Computed values

Crystal, Symmetry, System, Method, Remark, Result
ordered Ta0.5Nb0.5Au3Zn2, P4/mmm, pressurized to 10 GPa, PBEsol, -, volume 15 Å³/atom
Au-Sn compound Au6Sn5, C2/c, -0.75% equibiaxial strain in (001), r²SCAN, -, longest distance from Sn to its first shell of neighbours 3.155 Å; strain normal to the (001) plane -0.639 %
TiSn3S4Te4, C2, -, PET-MAD-S 1.6 (machine-learned potential), -, bulk modulus 36 GPa
Fe-Ir compound FeIr3, Pm-3m, +2.25% strain applied along the [110] axis, PBEsol, -, "density of states within about 0.4 eV of the Fermi level 1.111 states/eV per atom; largest spin moment on one atom 2.327 μB; energy relative to the unstrained cell 9.663 meV/atom; uniaxial stress, positive in tension 9.977 GPa"
Ru-Fe-Ir compound RuFeIr4, Pmmm, -, WC, -, calculated band gap 0.0 eV
Zr6CBi, R-3, -, PBEsol, -, density of states within about 0.2 eV of the Fermi level 0.732 states/eV per atom; shear modulus (Hill average) 52.12 GPa; Young's modulus (Hill average) 134.8 GPa; elastic constant C11 177.5 GPa; elastic constant C12 64.11 GPa; elastic constant C13 77.30 GPa
NaClF, I4/mmm, -, HSE06, -, formation energy -1.8 eV/atom
Fe2Ga2Se5 (iron gallium selenide), P-3m1, -, rVV10, not the ground state, formation energy -0.3 eV/atom